Simulation summary

formula, case, theory, remark, result
gaseous Mo(SiMe3)F5, name: pentafluoro(trimethylsilyl)molybdenum, ωB97M-V//ωB97X-D3(BJ), not checked against measurements; the neutral has a lower form, ionisation energy (vertical) 9.70 eV; IE_ad (rearranged cation structure) 6.23 eV; vertical EA 2.41 eV
gaseous BCl2Br, name: bromodichloroborane, B2GP-PLYP-D3(BJ)//ωB97X-D3(BJ), -, ionisation energy (vertical) 11.06 eV; IP_ad 10.80 eV
gaseous SnH3(NMe2), name: (dimethylamido)trihydridotin, CCSD(T)//ωB97X-D3(BJ), not checked against measurements, ionisation energy (vertical) 8.18 eV; IP_ad 7.56 eV
gaseous SiF3(NEt2), name: (diethylamino)trifluorosilane, PBE0-D3(BJ)//ωB97X-D3(BJ), not checked against measurements, ionisation energy (vertical) 9.07 eV; IP_ad 8.52 eV